Calculated properties

crystal & space group & theory & result \\
\hline
K3Mg2SbO6 & #12 & r2SCAN & average QTAIM atomic volume of K 16.2 Å3; average QTAIM atomic volume of Mg 4.9 Å3; average QTAIM atomic volume of Sb 9.4 Å3; average QTAIM atomic volume of O 14.7 Å3 \\
CaMnRhSi2 & #119 & HSE06 & calculated band gap 0.00 eV \\